| compound | space group | system | method | remark | surface energy γ [J/m²] |
|---|---|---|---|---|---|
| Li2Mo3Se4 | P1 | (100) surface | r2SCAN | may be polar | 0.51 |
| Ba₂₄HgHf₅O₃₆ | P1̄ | (21̄0) face | r2SCAN | - | 0.64 |
| ordered Sn₀.₁Si₀.₉ | C2/m | (132̄) face | r2SCAN | - | 1.32 |
| KBaScWO₆ | F4̄3m | (100) face | PBEsol | - | 1.04 |
| Ba₄Ag₂As₂SeS | P3̄m1 | (112̄8) face | r²SCAN+rVV10 | - | 0.74 |
| Fe4Co3 | R-3m | (10-11) surface | r2SCAN | - | 2.76 |
| olivine-type Mn₂GeTe₄ | - | (101) face | r²SCAN+rVV10 | - | 0.49 |
| C49-titanium disilicide | - | (010) face | r2SCAN | - | 1.80 |